{"compound": "Cl6KMgRu", "space_group": "#149", "method": "r2SCAN+rVV10", "mean Bader basin volume V_Bader of K [Å^3]": 21.7, "mean Bader basin volume V_Bader of Mg [Å^3]": 5.4, "mean Bader basin volume V_Bader of Ru [Å^3]": 13.5, "mean Bader basin volume V_Bader of Cl [Å^3]": 30.9}
{"compound": "Bi2Ca2O2Se3", "space_group": "#12", "method": "r2SCAN", "mean Bader basin volume V_Bader of Ca [Å^3]": 13.8, "mean Bader basin volume V_Bader of Bi [Å^3]": 23.0, "mean Bader basin volume V_Bader of O [Å^3]": 15.3, "mean Bader basin volume V_Bader of Se [Å^3]": 34.5}
{"compound": "Ca3InRh", "space_group": "#69", "method": "r2SCAN", "mean Bader basin volume V_Bader of Ca [Å^3]": 16.2, "mean Bader basin volume V_Bader of Rh [Å^3]": 38.7, "mean Bader basin volume V_Bader of In [Å^3]": 47.5}
{"compound": "CaF4Zn", "space_group": "#36", "method": "r2SCAN", "mean Bader basin volume V_Bader of Ca [Å^3]": 12.3, "mean Bader basin volume V_Bader of Zn [Å^3]": 8.7, "mean Bader basin volume V_Bader of F [Å^3]": 13.9}
{"compound": "cubic La2O3", "method": "r2SCAN", "mean Bader basin volume V_Bader of La [Å^3]": 20.2, "mean Bader basin volume V_Bader of O [Å^3]": 17.2}
{"compound": "CsHB2P2O9", "space_group": "P21/c", "method": "r2SCAN", "mean Bader basin volume V_Bader of Cs [Å^3]": 36.2, "mean Bader basin volume V_Bader of H [Å^3]": 1.1, "mean Bader basin volume V_Bader of B [Å^3]": 1.1, "mean Bader basin volume V_Bader of P [Å^3]": 2.7, "mean Bader basin volume V_Bader of O [Å^3]": 15.6}
{"compound": "CSe3Ti3", "space_group": "#11", "method": "r2SCAN", "mean Bader basin volume V_Bader of Ti [Å^3]": 9.4, "mean Bader basin volume V_Bader of C [Å^3]": 14.7, "mean Bader basin volume V_Bader of Se [Å^3]": 25.7}
{"compound": "YZrNi2", "space_group": "Amm2", "method": "r2SCAN", "mean Bader basin volume V_Bader of Y [Å^3]": 15.3, "mean Bader basin volume V_Bader of Zr [Å^3]": 16.5, "mean Bader basin volume V_Bader of Ni [Å^3]": 20.3}
{"compound": "LaRuPd2Ga4", "space_group": "R-3m", "method": "r2SCAN", "mean Bader basin volume V_Bader of La [Å^3]": 23.9, "mean Bader basin volume V_Bader of Ru [Å^3]": 16.7, "mean Bader basin volume V_Bader of Pd [Å^3]": 19.9, "mean Bader basin volume V_Bader of Ga [Å^3]": 15.4}
{"compound": "BaMgNbO6Y", "space_group": "#1", "method": "r2SCAN", "mean Bader basin volume V_Bader of Ba [Å^3]": 20.5, "mean Bader basin volume V_Bader of Y [Å^3]": 13.3, "mean Bader basin volume V_Bader of Mg [Å^3]": 4.7, "mean Bader basin volume V_Bader of Nb [Å^3]": 8.9, "mean Bader basin volume V_Bader of O [Å^3]": 13.4}
{"compound": "Ru2TaTi3", "space_group": "#123", "method": "r2SCAN", "mean Bader basin volume V_Bader of Ti [Å^3]": 9.9, "mean Bader basin volume V_Bader of Ta [Å^3]": 22.2, "mean Bader basin volume V_Bader of Ru [Å^3]": 20.3}
{"compound": "AsP2Zr4", "space_group": "#63", "method": "r2SCAN", "mean Bader basin volume V_Bader of Zr [Å^3]": 16.0, "mean Bader basin volume V_Bader of As [Å^3]": 27.9, "mean Bader basin volume V_Bader of P [Å^3]": 23.4}